Calculated properties

## interstitial H near the interface of pseudomorphic Ge on Si(001), d = 5.8 Å into Ge from interface 1, 2-fold Ge coordination for q = +1, 1-fold for q = -1
HSE06 results
remark: one site in one model; a metastable level; a charge may be bound only by the small cell; this method missed its lab check
vertical level above valence band of Ge (charge 0 to +1): 0.22 eV
relaxation energy after the vertical transition (charge 0 to +1): 0.02 eV
mass-weighted displacement ΔQ between the charge states (+1/0): 0.9 amu^½ Å